When Bi2SbS4 in No. 74 (under uniaxial strain of -1% in the [100] direction) is calculated with r2SCAN, the calculated band gap is 0.00 eV.

When Ti2RuNiBi2 in I-42d (-0.8% biaxial strain in the (001) plane) is calculated with HSE06, the calculated band gap is 0.69 eV.

We ran PBEsol on Cu2SrSnSe4 in I-42m and found that its calculated band gap is 0.00 eV.

When MgHfNi4 in No. 216 (ε_biax = -1.2% in the (001) plane) is calculated with optB86b-vdW, the calculated band gap is 0.00 eV.

We ran DD-r2SCANH on SrO (strontium oxide) in No. 194 (ε_biax = +2% in the (11-20) plane) and found that its calculated band gap is 5.48 eV. In the lab, unstrained SrO (Fm-3m) shows a band gap of 6.0 eV.

When VZnHgGa in No. 47 is calculated with HSE06, the calculated band gap is 0.00 eV.

We ran PBEsol on cuprite (cuprous oxide) (shear strain of +6.75% between the [110] and [001] directions) and found that its calculated band gap is 0.51 eV. As measured, unstrained Cu2O (cuprite, Pn-3m) has a band gap of 2.1 eV.

When La2Mo4O15 in No. 14 (ε_biax = +0.5% in the (001) plane) is calculated with r2SCAN0+SOC, the calculated band gap is 5.75 eV.